Calculated properties

formula, system, theory, remark, "core-level O 1s binding energy (from the vacuum level of the adsorbate-free surface, calibrated to one measured line) [eV]", core-level O 1s binding-energy shift (relative to the substrate's own line) [eV]
"hydroxylated α-cristobalite SiO2(101) (single silanols, 4.9 OH/nm²)", "surface O atom (bonded to Si, and to In of the adsorbate; 0.5 Å below the adsorbate-free surface's top heavy atom) beside the adsorbed product of the step In-O-H* + Hf(NMe2)4 → In-O-Hf(NMe2)3* + HNMe2 (earlier: InMe3 binds at O-H and loses Me as CH4, then H2O replaces the grafted group's Me with OH, releasing CH4 (twice)), coverage 0.61 per nm²", PBEsol ΔSCF on r2SCAN+rVV10 geometries, "its lab check passed, but had no case like this; the product may have lower forms", 536.38, -1.57